Simulation summary

We ran PET-OMat-S (machine-learned potential) on wurtzite BeS (space group P6$_3$mc) (under 1.5 GPa pressure) and found that its lowest optical phonon frequency at Γ (imaginary shown as negative) is 160.6 cm-1, its κ$_l$,avg (300 K) is 140.5 W/mK, its κ$_L$ (⊥ c, 300 K) is 144.2 W/mK, its c-axis component of the lattice thermal conductivity tensor at room temperature is 133.0 W/mK and its mean phonon thermal conductivity κ$_{ph}$ at room temperature, excluding phonon-isotope scattering is 151.0 W/mK.